compound  space group  functional  remark  energy of mixing from LuSeF and LaSeF in the Cmcm structure [meV/atom]
LuLaSe<sub>2</sub>F<sub>2</sub>  Amm2  rev-vdW-DF2  doubtful: it includes the strain energy of another functional's geometry  37.68